Calculated properties

[PBEsol] IrPtRu2Ni4Si4 (I4mm, no. 107) (remark: doubtful: the cell and its end members may not have kept one structure): energy of mixing from PtRuNi2Si2 and IrRuNi2Si2 in the P4mm structure = -1.453 meV/atom